Simulation summary

r2SCAN molecular dynamics predicts that the recoil ejection of HfCl from the surface of m-HfO2(-111) (bare, then O exchanged for 2 Cl, 0.8/nm²) (outward-normal kick to the whole HfCl group incl. shared ligands, 6 Hf-O and 1 Cl-Hf bonds to the surface, Hf 2.45 Å below the highest atom, 1.31 nm² cell, 0 K, one trajectory, 19.76 eV recoil, departing fragment = kicked atoms plus ligands that stayed on them, minus any that broke away) has a restoring force on the departing fragment at 13.88 fs of 6.27 eV/Å, a restoring force on the departing fragment at 25.47 fs of 6.02 eV/Å, a restoring force on the departing fragment at 40.42 fs of 5.14 eV/Å, a restoring force on the departing fragment at 56.65 fs of 3.30 eV/Å, a restoring force on the departing fragment at 73.54 fs of 2.88 eV/Å and a restoring force on the departing fragment at 93.47 fs of 1.56 eV/Å.
r2SCAN on HSE06 geometries gives a sulfur dopant on an oxygen site complexed with a carbon dopant on an oxygen site in alpha-quartz SiO2 (#154) (charge +1, spin 1/2, about C1 symmetry, nucleus: Si with 3 O at 1.60 to 1.64 Å and 1 C at 1.86 Å, 1.86 Å from the atom with the most spin) (remark: the isotropic part lacks core polarization) an A_iso(²⁹Si) of 34.8 MHz and an anisotropic ²⁹Si hyperfine constant b (A∥ = a + 2b) of -2.32 MHz.